Computed values

PET-OMat-S (machine-learned potential) gives neutral V_Pt (site 1 of 3) in SnPt3S2Se6 (space group P3m1, #156) (36-atom cell, from the pure elements) (remark: doubtful: it includes the strain energy of another functional's geometry) a formation energy of 3.71 eV.
DFT-PBE predicts that the (11-20) surface of CoCu (space group P-6m2) (6.1 Å film) has a density of states N(E) averaged over approximately EF ± 0.2 eV of 1.034 states/eV per atom and a largest on-site spin moment of 1.827 Bohr magnetons.
DFT-PBEsol gives the (110) surface plane of L10 FePt (9.5 Å film) a surface energy of 2.54 J/m2.
DFT-PBEsol predicts that P_C (7-fold site) in orthorhombic Cr3C2 (12.5% P) has a density of states N(E) averaged over approximately EF ± 0.4 eV of 0.781 states/eV per atom.
DFT (r2SCAN) gives WSiGe (space group Cmmm, #65) (remark: doubtful: it includes the strain energy of another functional's geometry) an E_f of -0.06 eV per atom.
DFT-PBE gives ordered Si2.5Ge0.5C2 (space group Cm, #8) a density of states N(E) averaged over approximately EF ± 0.4 eV of 0.170 states/eV per atom.
DFT (r2SCAN) gives Mn_Pb (6-fold site) in shandite-type Rh3Pb2Se2 (1 in 8) a ΔE_sub of 0.02 eV.
GFN1-xTB (tight binding) gives Al5GaP3As3 (space group P31m, #157) a longitudinal wave velocity of the polycrystalline aggregate of 5.808 km/s, a transverse sound velocity vt of the polycrystalline aggregate of 3.166 km/s and a θD from elastic constants of 377.1 K.
DFT (r2SCAN) predicts that neutral V_O in Ba2ZrTiO6 (space group Fm-3m, #225) (40-atom cell, from the pure elements) has a formation energy of 6.38 eV.
rev-vdW-DF2 predicts that a nanosheet of TaSnS4 (space group P2/m, #10) (2 layers) has a WF of 5.80 eV.
DFT (r2SCAN) predicts that a (11-20) film of MoB2 (about 11 Å thick, with Nb for the outermost Mo) has a density of states N(E) averaged over approximately EF ± 0.2 eV of 0.414 states/eV per atom.
revPBE gives a nanosheet of WS2 an E_vac − E_VBM of 5.62 eV.
DFT-PBEsol predicts that neutral Ta_Al (site 2 of 6) in TiTa2NbAl12 (space group Pmmm, #47) (32-atom cell) has a density of states N(E) averaged over approximately EF ± 0.4 eV of 0.305 states/eV per atom.
r2SCAN+rVV10 predicts that ZrPI (space group P3m1, #156) has a lowest optical phonon frequency at Γ (imaginary shown as negative) of 91.28 cm⁻¹.
DFT-PBE gives the (010) surface plane of Zr3CN2 (space group Immm, #71) (9.2 Å film) a WF of 2.45 eV.
PET-OMat-S (machine-learned potential) predicts that PtNiGe2 (space group Pmc21) has an average volume per atom of 15.2 A^3/atom.